BaSrZnN2 in I4mm / DFT (PBEsol) (remark: doubtful: two programs disagree under PBEsol) / conduction-band effective mass 1.05 m0
Hf1 O4 Sr2 in No. 55, biaxially strained by +1.5% in the (001) plane / N12-SX / computed band gap 5.21 eV
MgYScNi2 in I-4m2 / HISS / V/N 19.0 Å3/atom
Ge1 K1 O3 in No. 99 / r2SCAN meta-GGA / computed band gap 0.00 eV
Sb3 Sc1 Se4 Te2 in No. 6 / r2SCAN+D3(BJ)-ATM / V/N 28.5 Å3/atom
Hf3TiO8 in C2/m, -2.4% biaxial strain in the (001) plane / r2SCAN+D3(BJ) / V/N 11.7 Å3/atom
Cu3 Mn1 in No. 166 / optB86b-vdW (remark: not the ground state) / net magnetic moment μ 0.93 μB/atom
Mg1 S1 Se1 Sn1 in No. 12 / PET-OMAD-S+D3(BJ) (machine-learned potential) / highest Gamma-point phonon wavenumber of the calculated cell 266.0 cm^-1